At the DFT (r2SCAN) level, Mg4Ag3Zn [R-3m] shows a small-sphere absorption in water over the 400–700 nm range of 7.9 μm²/μm³ and a small-sphere absorption in water over the 700–1350 nm range of 3.1 μm²/μm³.
At the DFT (r2SCAN) level, LiSrCuO2 [P2/c] shows a shortest Cu–O distance of 1.81 Å, a shortest Li–O distance of 2.06 Å and a shortest Sr–O distance of 2.50 Å.
At the r2SCAN+rVV10 level, BiAl2Se4 [P4/nnc] shows an EFG V_zz (Bi) of -90.0 ×10²¹ V/m², an electric field gradient asymmetry η at the bismuth nucleus of 0.00, a Bi NQCC (absolute value) of 919 MHz, a highest nuclear quadrupole resonance frequency of bismuth of 153 MHz, an EFG V_zz (Se) of -6.84 ×10²¹ V/m² and an electric field gradient asymmetry η at the selenium nucleus of 0.34.
At the DFT (r2SCAN) level, HfNiSi3 [Cmmm] shows an enthalpy of formation of -0.54 eV atom⁻¹.
According to DFT (r2SCAN), Ta5W4Ru [P4/mmm] (remark: metallic, and in good metals electrons carry most of the heat) has a B/G ratio of 2.82, a longitudinal sound velocity of 4.71 km/s, a transverse speed of sound of 2.31 km/s, a Debye-averaged speed of sound of 2.60 km/s, a Debye temp. of 303 K and a minimum lattice contribution to the thermal conductivity of 0.80 W m⁻¹ K⁻¹.
At the DFT (r2SCAN) level, La4ZnAl3 [R-3m] shows an unscreened Drude plasma energy of 2.80 eV, a lowest of the three principal unscreened plasma energies of 2.67 eV, a lowest plasmon excitation energy of 11.93 eV, a −Re(ε)/Im(ε) at a wavelength of 633 nm of 0.05, a solar absorptance of an opaque sample of 40 % and a T_vis of a 10 nm film of 17 %.
According to r2SCAN+U, RbPu(CO3)2 [C2/c] has an enthalpy of formation of -2.30 eV atom⁻¹.
At the r2SCAN+rVV10 level, Au2SCl2 [P-1] shows a band gap pressure coefficient of -6.7 meV/GPa, a calculated hydrostatic deformation potential of the gap (dE_g/dlnV) of 0.19 eV, a calculated direct band gap deformation potential ∂E_g,dir/∂ln V of 0.74 eV and an inverse volume compressibility of 28.4 GPa.
At the r2SCAN+rVV10 level, MnSeS [C2/m] shows a spontaneous magnetization of 0.58 T and a spin polarization ratio at the Fermi level of 96 %.
At the r2SCAN+rVV10 level, Cs3Cu2Br5 [Pnma] shows a B/G ratio of 2.15, a longitudinal sound velocity of 2.40 km/s, a transverse speed of sound of 1.28 km/s, a Debye-averaged speed of sound of 1.43 km/s, a Debye temp. of 131 K and a minimum lattice contribution to the thermal conductivity of 0.26 W m⁻¹ K⁻¹.
According to r2SCAN + SOC, MgInGaF6 [P312] has a spin-splitting energy ΔE (VB) of 0.00 meV and a conduction-electron spin splitting of 0.00 meV.
According to r2SCAN+U, AgNi(SO4)2 [C2/m] has a density of states effective mass for electrons of 2.4 mₑ, an electron effective density of states (Nc) at 300 K of 9.6e+19 per cm³, a separation between the lowest conduction band and the next one of the same spin of 3.59 eV, an effective mass of holes of 1.5 mₑ, an effective hole mass for density of states calculations of 1.6 mₑ and an effective density of states at the valence band edge at 300 K of 4.9e+19 per cm³.
At the DFT (r2SCAN) level, CmP3O9 [C2221] shows a net magnetic moment of 0.00 μB per formula unit.
According to DFT (r2SCAN), Pd7O8 [Pm-3] has a N_4d(E_F) of Pd in states/(eV·Pd atom) of 0.48 and a N_2p(E_F) of O in states/(eV·O atom) of 0.098.
At the DFT (r2SCAN) level, Y6SnSe2S3 [C2/m] shows an imaginary dielectric function ε_2 (interband only) at 0.5 eV of 71, an imaginary dielectric function ε_2 (interband only) at 0.75 eV of 32, an imaginary dielectric function ε_2 (interband only) at 1 eV of 21, an imaginary dielectric function ε_2 (interband only) at 1.25 eV of 14, an imaginary dielectric function ε_2 (interband only) at 1.5 eV of 9.3 and an imaginary dielectric function ε_2 (interband only) at 2 eV of 7.3.
According to DFT (r2SCAN), TiCuAs2 [P4/nmm] has an imaginary dielectric function ε_2 (interband only) at 3 eV of 21 and an imaginary dielectric function ε_2 (interband only) at 5 eV of 9.7.
According to DFT (r2SCAN), K2PtIn2O6 [C2/m] has a K 3p orbital occupancy per atom of 5.9, a mean energy of the filled potassium 3p states measured from the valence band edge of -12.86 eV, a Pt 5d orbital occupancy per atom of 7.6, a mean energy of the filled platinum 5d states measured from the valence band edge of -3.20 eV, an In 5s orbital occupancy per atom of 0.6 and a mean energy of the filled indium 5s states measured from the valence band edge of -4.82 eV.
According to DFT (r2SCAN), RhSbS [P213] has a compression modulus of 131 GPa.
According to DFT (r2SCAN), Y2In3Ga3 [Pmmm] has a shortest In–Ga distance of 3.08 Å, a shortest Y–Ga distance of 3.08 Å and a d_NN(In–In) of 3.11 Å.
At the DFT (r2SCAN) level, CoPd2Au [P4/mmm] shows an enthalpy of formation of -0.03 eV atom⁻¹.
According to DFT (r2SCAN), Ca3Cu2Ga4 [C2/m] has a shortest Cu–Ga distance of 2.52 Å and a shortest Ca–Ga distance of 3.00 Å.
According to DFT (r2SCAN), GdMgNi4 [F-43m] has a spontaneous magnetization of 0.88 T and a spin polarization ratio at the Fermi level of 53 %.
At the r2SCAN shifted to the HSE06 gap level, KLuO2 [R-3m] shows a photon energy hν at the 1 per micron onset of direct absorption of 5.49 eV, a calculated absorption onset energy minus bandgap of 0.04 eV, a photon energy hν at the 10 per micron onset of direct absorption of 5.89 eV, an absorption coefficient at 589 nm from direct transitions of 0.00 per μm and a η_max of an ideal 0.5 μm thick solar cell (direct transitions only) of 0.0 %.
According to hybrid DFT (HSE06), KAs4O6At [P6/mmm] has a calculated direct gap E_g^dir of 3.75 eV, a calculated band gap with SOC of 3.04 eV and a calculated E_g^dir (with SOC) of 3.47 eV.